DFT results

Task: estimate the PBEsol+DMFT at 600 K with a fixed double counting result for Cr5GaGe2 (space group I4/mcm) (double counting: fixed, kelvin: 600).
Answer: magnetic ions' share of the states at the poorer edge of the gap by DMFT, taken as 0 if there is no gap or a wide band sets it 0.0 %

Task: estimate the PBEsol+DMFT at 600 K result for Li5NiN2 (space group P6/mmm) (double counting: following, kelvin: 600).
Answer: magnetic ions' share of the states at the poorer edge of the gap by DMFT, taken as 0 if there is no gap or a wide band sets it 46 %

Task: estimate the PBEsol+DMFT at 600 K with a fixed double counting result for Ga2Mn4Pt5 (space group P4mm) (double counting: fixed, kelvin: 600).
Answer: magnetic ions' share of the states at the poorer edge of the gap by DMFT, taken as 0 if there is no gap or a wide band sets it 0.0 %

Q: What does PBEsol+DMFT at 600 K give for paramontroseite O2V (double counting: following, kelvin: 600)?
A: The magnetic ions' share of the states at the poorer edge of the gap by DMFT, taken as 0 if there is no gap or a wide band sets it is 0.0 %.

Task: estimate the PBEsol+DMFT at 600 K result for BLaMnO4 (space group Pnma) (double counting: following, kelvin: 600).
Answer: magnetic ions' share of the states at the poorer edge of the gap by DMFT, taken as 0 if there is no gap or a wide band sets it 1 %

Q: What does PBEsol+DMFT at 600 K with a fixed double counting give for B6Co12Sr (space group R-3m) (double counting: fixed, kelvin: 600)?
A: The magnetic ions' share of the states at the poorer edge of the gap by DMFT, taken as 0 if there is no gap or a wide band sets it is 0.0 %.

Task: estimate the PBEsol+DMFT at 600 K with J = 0.6 eV result for SrCoN (space group Cmcm) (j: 0.6, double counting: following, kelvin: 600).
Answer: magnetic ions' share of the states at the poorer edge of the gap by DMFT, taken as 0 if there is no gap or a wide band sets it 0.0 %

Task: estimate the PBEsol+DMFT at 600 K with a fixed double counting result for CsO2Ti (space group Fd-3m) (double counting: fixed, kelvin: 600).
Answer: magnetic ions' share of the states at the poorer edge of the gap by DMFT, taken as 0 if there is no gap or a wide band sets it 0.0 %

Task: estimate the PBEsol+DMFT at 600 K with a fixed double counting result for CoSeTe (space group Pmn21) (double counting: fixed, kelvin: 600).
Answer: magnetic ions' share of the states at the poorer edge of the gap by DMFT, taken as 0 if there is no gap or a wide band sets it 0.0 %

Task: estimate the PBEsol+DMFT at 600 K with a fixed double counting result for Co2K3Ni4Te6 (space group Immm) (double counting: fixed, kelvin: 600).
Answer: magnetic ions' share of the states at the poorer edge of the gap by DMFT, taken as 0 if there is no gap or a wide band sets it 0.0 %

Task: estimate the PBEsol+DMFT at 600 K result for spinel Cl4Li2Mn (double counting: following, kelvin: 600).
Answer: magnetic ions' share of the states at the poorer edge of the gap by DMFT, taken as 0 if there is no gap or a wide band sets it 48 % and mean lasting moment of the Mn atoms by DMFT 4.9 μB

Q: What does PBEsol+DMFT at 600 K give for RbCuCl3 (space group I4/mcm) (double counting: following, kelvin: 600)?
A: The magnetic ions' share of the states at the poorer edge of the gap by DMFT, taken as 0 if there is no gap or a wide band sets it is 0.0 %.

Q: What does PBEsol+DMFT at 600 K give for LiMn2O8Ti3 (space group R-3m) (double counting: following, kelvin: 600)?
A: The magnetic ions' share of the states at the poorer edge of the gap by DMFT, taken as 0 if there is no gap or a wide band sets it is 0.0 % and the mean lasting moment of the Mn atoms by DMFT is 4.8 μB.

Q: What does PBEsol+DMFT at 600 K with a fixed double counting give for Ge2MnNdNi (space group I-4m2) (double counting: fixed, kelvin: 600) (remark: 4f levels left out)?
A: The magnetic ions' share of the states at the poorer edge of the gap by DMFT, taken as 0 if there is no gap or a wide band sets it is 0.0 %.

Q: What does PBEsol+DMFT at 600 K with a fixed double counting give for InNi3 (space group P63/mmc) (double counting: fixed, kelvin: 600)?
A: The magnetic ions' share of the states at the poorer edge of the gap by DMFT, taken as 0 if there is no gap or a wide band sets it is 0.0 %.

Task: estimate the PBEsol+DMFT at 600 K with a fixed double counting result for V4Sb2H (space group I4/mmm) (double counting: fixed, kelvin: 600).
Answer: magnetic ions' share of the states at the poorer edge of the gap by DMFT, taken as 0 if there is no gap or a wide band sets it 0.0 %

Task: estimate the PBEsol+DMFT at 600 K with a fixed double counting result for Al9Mn8Si7 (space group P4mm).
Answer: magnetic ions' share of the states at the poorer edge of the gap by DMFT, taken as 0 if there is no gap or a wide band sets it 0.0 % and mean lasting moment of the Mn atoms by DMFT 0.2 μB

Q: What does PBEsol+DMFT at 600 K with a fixed double counting give for SnTiV (space group I4mm) (double counting: fixed, kelvin: 600)?
A: The magnetic ions' share of the states at the poorer edge of the gap by DMFT, taken as 0 if there is no gap or a wide band sets it is 0.0 %.

Q: What does PBEsol+DMFT at 600 K give for NiMnSe2 (space group Pmma) (double counting: following, kelvin: 600)?
A: The magnetic ions' share of the states at the poorer edge of the gap by DMFT, taken as 0 if there is no gap or a wide band sets it is 0.0 %.

Task: estimate the PBEsol+DMFT at 600 K result for LaO4RuSr (space group I4mm) (double counting: following, kelvin: 600).
Answer: magnetic ions' share of the states at the poorer edge of the gap by DMFT, taken as 0 if there is no gap or a wide band sets it 0.0 %

Task: estimate the PBEsol+DMFT at 600 K with J = 0.4 eV result for MnTcO3 (space group R-3) (j: 0.4, double counting: following, kelvin: 600).
Answer: magnetic ions' share of the states at the poorer edge of the gap by DMFT, taken as 0 if there is no gap or a wide band sets it 49 %

Task: estimate the PBEsol+DMFT at 600 K with a fixed double counting result for Ni3Cu (space group R-3m) (double counting: fixed, kelvin: 600).
Answer: magnetic ions' share of the states at the poorer edge of the gap by DMFT, taken as 0 if there is no gap or a wide band sets it 0.0 %

Q: What does PBEsol+DMFT at 600 K with a fixed double counting give for CoCu2 (space group P-3m1) (double counting: fixed, kelvin: 600)?
A: The magnetic ions' share of the states at the poorer edge of the gap by DMFT, taken as 0 if there is no gap or a wide band sets it is 0.0 %.

Task: estimate the PBEsol+DMFT at 600 K result for Cr2NaO4 (space group Cmcm) (double counting: following, kelvin: 600).
Answer: magnetic ions' share of the states at the poorer edge of the gap by DMFT, taken as 0 if there is no gap or a wide band sets it 0.0 % and mean lasting moment of the Cr atoms by DMFT 2.4 μB